First-principles data

Calculations on Pt3RuY2Ge4 (space group No. 115) with r2SCAN yield an optical absorption per unit volume of a small spherical particle in water between 400 and 700 nm of 18 μm²/μm³ and an optical absorption per unit volume of a small spherical particle in water between 700 and 1350 nm of 5.5 μm²/μm³.
Calculations on Ti2CrCo (space group P4/mmm) with r2SCAN yield an optical absorption per unit volume of a small spherical particle in water between 400 and 700 nm of 10 μm²/μm³ and an optical absorption per unit volume of a small spherical particle in water between 700 and 1350 nm of 4.9 μm²/μm³.